Simulation summary

crystal, space group, functional, result
Sr2NpO5(OH), P1, r2SCAN shifted to the HSE06 gap + SOC, refractive index at 589 nm (at 32° from a) 1.94; refractive index at 589 nm (at 51° from b) 2.06; refractive index at 589 nm (at 37° from c) 2.07
V6SnGe, "Pm-3, cubic", r²SCAN, net spin moment (with spin-orbit coupling) 0.95 μB per formula unit